Calculated properties

Within GFN1-xTB (tight binding), Ga<sub>3</sub>Al<sub>3</sub>NP<sub>5</sub> (Cm) (ε_[010] = +1%, uniaxial) is found to have an E(ε) − E(0) of 0.640 meV per atom and a σ (uniaxial, tension positive) of 0.994 GPa. rocksalt InN (ε_[001] = +1.6%, uniaxial) was studied in PBE, where its E(ε) − E(0) equals 1.624 meV per atom and its σ (uniaxial, tension positive) equals 2.662 GPa. CuZnSe2 (R3m) (+2% biaxial strain in the (0001) plane) was studied in PET-OMat-S (machine-learned potential), where its E(ε) − E(0) equals 5.587 meV per atom and its average in-plane stress (σ<sub>xx</sub> + σ<sub>yy</sub>)/2 (tensile > 0) equals 2.033 GPa. TiRuO<sub>4</sub> (P-42<sub>1</sub>m) (+1% (100) biaxial strain, out-of-plane dimension fixed) was studied in MACE-MPA-0 (machine-learned potential), where its E(ε) − E(0) equals 2.931 meV per atom and its average in-plane stress (σ<sub>xx</sub> + σ<sub>yy</sub>)/2 (tensile > 0) equals 4.199 GPa.